According to r2SCAN ΔSCF, a Zn atom (neighbours O at 2.00, 2.02, 2.03 and 2.44 Å; H at 1.59 Å; nearest metal Zn at 2.85 Å; 1.59 Å from the defect) at interstitial H (charge -1; as H on metal; nearest metals Zn at 1.6 Å, In at 2.1 Å, Zn at 2.8 Å, In at 3.0 Å and Ga at 3.3 Å) in amorphous InGaZnO4 (remark: not checked against measurements; a learned potential made the glass; usually not the lowest form at this charge; without the cell's charged background, about 0.2 eV higher per unit of positive charge) has a core-level Zn 2p binding-energy shift (relative to its element's mean in the defect-free film) of 0.07 eV.